DFT results

Crystal  Theory  Base-10 logarithm of the telegraph noise in µV
HfO2:Zr (3.25 nm, uncomplexed Zr) on SiO2 (1.4 nm) with dipole = +0.4 V  HSE06 trap levels in a Markov noise model with charge-sheet steps  2.27